Simulation summary

[r2SCAN on r2SCAN+rVV10 geometries] bare Si(100) in the p(2×2) buckled-dimer reconstruction, surface Si atom (bonded to 3 Si, and to I of the adsorbate; 0.4 Å below the adsorbate-free surface's top heavy atom; one of 3 alike) beside intact adsorbed TiI4, θ = 0.85 nm⁻² (remark: at best metastable, as a reacted form is lower): atoms-in-molecules (AIM) charge on Si in the ground state = 0.13 e, initial-state ΔBE(Si 2p3/2) range across like atoms (max − min) = 0.32 eV
[r2SCAN] hafnon (hafnium orthosilicate), vacancy–phosphorus defect pair (V(Si)–P(Si)), charge -3, atom: Si with 6 O at 1.79 to 1.81 Å, part of the defect: QTAIM atomic charge of Si in the ground state = 3.23 e, defect-induced change in the Bader charge on silicon = 0.04 e
[r2SCAN on r2SCAN+rVV10 geometries] pristine Rh(111), Si atom (in SiH; bonded to H, and to 3 Rh of the surface) of reacted SiH2 (split into SiH (on Rh) and H (on Rh)), θ = 1.01 nm⁻² (remark: other products may be lower): atoms-in-molecules (AIM) charge on Si in the ground state = 1.62 e, final-state Bader charge of Si, including the core-hole charge = 0.43 e, gain in QTAIM electron population of the adsorbate due to the core hole (exaggerates the charge transfer) = 1.86
[r2SCAN on r2SCAN+rVV10 geometries] bare AlN(10-10) surface, Si atom (bonded to 2 H and 2 I, and to N of the surface) of intact adsorbed SiH2I2, θ = 1.08 nm⁻² (remark: at best metastable, as a reacted form is lower): atoms-in-molecules (AIM) charge on Si in the ground state = 2.47 e, final-state Bader charge of Si, including the core-hole charge = 1.52 e, gain in QTAIM electron population of the adsorbate due to the core hole (exaggerates the charge transfer) = 0.45
[r2SCAN] 4H-carborundum, vacancy–sulfur defect pair (V(Si)–S(C)), 4H polytype, charge -2, on the Si site with 4 C at 1.88 to 1.89 Å and the C site with 4 Si at 1.88 to 1.90 Å, atom: Si with 3 C at 1.84 to 1.87 Å and 1 S at 2.19 Å, 2.2 Å from the defect: QTAIM atomic charge of Si in the ground state = 2.67 e, defect-induced change in the Bader charge on silicon = -0.06 e
[r2SCAN on r2SCAN+rVV10 geometries] pristine NiSi(010) in the Pnma setting with b as the smallest lattice parameter, surface Si atom (bonded to 4 Ni and Si, and to C of the adsorbate; 0.1 Å above the adsorbate-free surface's top heavy atom) beside intact adsorbed Cr(CO)6, θ = 0.89 nm⁻² (remark: the thin slab distorts; the surface is metastable, as it has a lower form; at best metastable, as a reacted form is lower): atoms-in-molecules (AIM) charge on Si in the ground state = 0.99 e, final-state Bader charge of Si, including the core-hole charge = 0.12 e
[r2SCAN] β-trisilicon tetranitride, titanium–carbon defect pair (Ti(Si)–C(Si)), net charge -2 e (remark: the ground state's spin is unsure): Bader partial charge q on one silicon atom lying 3.7 Å from the defect center = 3.09 e, Bader partial charge q on one silicon atom lying 4.0 Å from the defect center = 3.07 e, Bader partial charge q on one silicon atom lying 4.2 Å from the defect center = 3.08 e, Bader partial charge q on one silicon atom lying 4.5 Å from the defect center = 3.07 e
[r2SCAN] Nb4N3 (space group I4/mmm, tetragonal), silicon interstitial: Bader charge on Si = -0.80 e, atomic magnetic moment of silicon = 0 μ_B, relaxation volume = 13.3 Å^3, shortest silicon-niobium distance = 2.34 Å
[r2SCAN on r2SCAN+rVV10 geometries] pristine Cu(111), Si atom (bonded to 2 H and 2 N, and to 2 Cu of the surface) of intact adsorbed SiH2(NHtBu)2, θ = 0.67 nm⁻²: atoms-in-molecules (AIM) charge on Si in the ground state = 2.52 e, final-state Bader charge of Si, including the core-hole charge = 1.68 e, gain in QTAIM electron population of the adsorbate due to the core hole (exaggerates the charge transfer) = 0.94
[r2SCAN] TiN(111)/Hf0.5Zr0.5O2 (orthorhombic)/TiN(111) + 5.6 O/nm², added Si atom (bonded to 4 O at 1.62 to 1.66 Å; 3.2 Å into the orthorhombic Hf0.5Zr0.5O2 from the electrode's outer plane that the polarization points away from) at Si on Zr's site (3.2 Å into the orthorhombic Hf0.5Zr0.5O2 from the electrode's outer plane that the polarization points away from) in a stack (remark: one small model of the interface; the oxide has a head-to-head domain wall): silicon net charge from Bader partitioning of the ground-state density = 3.31 e, electron gain Δn at the core-hole site (bands within ~1 eV of EF) = 0.05
[r2SCAN on r2SCAN+rVV10 geometries] hydroxylated monoclinic HfO2(-111), with 2.3 terminal OH and 2.3 bridging OH per nm², Si atom (in CH3Cl2Si; bonded to C and 2 Cl, and to O of the surface) of reacted SiMeCl3 (split into CH3Cl2Si (on Hf and O) and Cl (on Hf)), coverage 0.76 per nm² (remark: other products may be lower): atoms-in-molecules (AIM) charge on Si in the ground state = 2.93 e, final-state Bader charge of Si, including the core-hole charge = 2.46 e, gain in QTAIM electron population of the adsorbate due to the core hole (exaggerates the charge transfer) = 0.31
[r2SCAN] zircon-type ZrSiO4, vacancy–fluorine defect pair (V(O)–F(O)), net charge +1 e: Bader partial charge q on one silicon atom lying 0.9 Å from the defect center = 1.85 e, Bader partial charge q on one oxygen atom lying 2.1 Å from the defect center = -1.50 e, Bader partial charge q on one oxygen atom lying 2.2 Å from the defect center = -1.48 e, O Bader charge averaged over 2 atoms located 2.8 Å from the center of the defect = -1.48 e, Bader partial charge q on one oxygen atom lying 2.9 Å from the defect center = -1.49 e, Zr Bader charge averaged over 2 atoms located 3.1 Å from the center of the defect = 2.68 e
[r2SCAN on r2SCAN+rVV10 geometries] pristine Ir(111), Si atom (in a molecule with no bond to the surface; bonded to 3 H and N) of intact adsorbed SiH3(NiPr2), θ = 0.98 nm⁻² (remark: at best metastable, as a reacted form is lower): atoms-in-molecules (AIM) charge on Si in the ground state = 2.73 e
[r2SCAN on r2SCAN+rVV10 geometries] adsorbate-free wurtzite-type ZnO(10-10), Si atom (in C3H9Si; bonded to 3 C, and to O of the surface) of reacted SiMe3Cl (split into C3H9Si (on O) and Cl (on Zn)), θ = 0.75 nm⁻² (remark: other products may be lower): atoms-in-molecules (AIM) charge on Si in the ground state = 2.88 e, final-state Bader charge of Si, including the core-hole charge = 2.14 e, gain in QTAIM electron population of the adsorbate due to the core hole (exaggerates the charge transfer) = 0.28
[r2SCAN on r2SCAN+rVV10 geometries] α-cristobalite SiO2(101) with 2.4 OSiMe3 and 2.4 OH per nm², Si atom (bonded to 2 F, and to O of the surface) of intact adsorbed SiF2, coverage 0.61 per nm² (remark: one of several forms of this termination; at best metastable, as a reacted form is lower): atoms-in-molecules (AIM) charge on Si in the ground state = 1.73 e, final-state Bader charge of Si, including the core-hole charge = 2.13 e, gain in QTAIM electron population of the adsorbate due to the core hole (exaggerates the charge transfer) = 0.30
[r2SCAN] niobium(IV) carbide (space group Fm-3m, cubic), silicon diffusion by exchange with a vacancy, C-site substitutional–vacancy pair, vacancy also on the C site: QTAIM (Bader) net atomic charge of Si at the saddle point = 0.77 e, m_Si at the TS = 0 μ_B, relaxation volume ΔV_rel at the transition state = 15.1 Å^3, shortest Si-C interatomic distance at the saddle point = 1.93 Å, shortest Si-Nb interatomic distance at the saddle point = 2.29 Å
[r2SCAN] hexagonal gallium(III) nitride, silicon–indium defect pair (Si(Ga)–In(Ga)), charge +1, atom: Si with 4 N at 1.76 to 1.79 Å, part of the defect: QTAIM atomic charge of Si in the ground state = 3.04 e
[r2SCAN on r2SCAN+rVV10 geometries] bare Pt(111), Si atom (in SiH3; bonded to 3 H, and to Pt of the surface) of the adsorbed product of the step SiH4 → SiH3* + H*, coverage 0.94 per nm² (remark: the program warned about the relaxation's electronic state; the product may have lower forms): atoms-in-molecules (AIM) charge on Si in the ground state = 2.48 e, final-state Bader charge of Si, including the core-hole charge = 1.35 e, gain in QTAIM electron population of the adsorbate due to the core hole (exaggerates the charge transfer) = 1.07
[r2SCAN on r2SCAN+rVV10 geometries] adsorbate-free (100) surface of Si0.5Ge0.5 with p(2×2)-ordered tilted dimers, surface Si atom (bonded to 3 Ge, and to Cl of the adsorbate; 0.5 Å below the adsorbate-free surface's top heavy atom) beside reacted SiH2Cl2 (split into ClH2Si (on Ge) and Cl (on Si)), θ = 0.82 nm⁻² (remark: one random arrangement of the alloy; other products may be lower): atoms-in-molecules (AIM) charge on Si in the ground state = 0.92 e, final-state Bader charge of Si, including the core-hole charge = 0.11 e